We ran r2SCAN on HSE06 geometries on Au at the Al position in aluminum nitride (charge +1, spin 3/2, about C3v symmetry, nucleus: N with 4 Al at 1.89 to 1.93 Å, 3.07 Å from the atom with the most spin) (remark: in a test radical the isotropic part was over 25% off the all-electron value) and found that its isotropic ¹⁴N hyperfine coupling a is 1.63 MHz and its axial ¹⁴N hyperfine coupling b (A∥ = a + 2b) is 0.48 MHz.
We ran r2SCAN on HSE06 geometries on a complex of O at the N position and Mg at the B position in h-boron nitride [P6_3/mmc] (at the measured lattice, charge +1, spin 1/2, about Cs symmetry, nucleus: N with 2 B at 1.42 to 1.43 Å and 1 Mg at 1.95 Å, with the most spin, mean of 2 alike) (remark: in a test radical the isotropic part was over 25% off the all-electron value) and found that its isotropic ¹⁴N hyperfine coupling a is 47.7 MHz and its axial ¹⁴N hyperfine coupling b (A∥ = a + 2b) is 20.6 MHz.
When a complex of O at the N position and Mn at the Ga position in gallium(III) nitride (charge +1, spin 2, about Cs symmetry, nucleus: N with 1 Mn at 1.93 Å and 3 Ga at 1.97 to 1.98 Å, 1.93 Å from the atom with the most spin) is calculated with DD-PBE0 on HSE06 geometries, the isotropic ¹⁴N hyperfine coupling a is -2.83 MHz, the axial ¹⁴N hyperfine coupling b (A∥ = a + 2b) is -1.53 MHz, the quadrupole coupling eQVzz/h of ¹⁴N is 0.98 MHz and the net spin on the atom (in its Voronoi cell) is -0.060 electrons.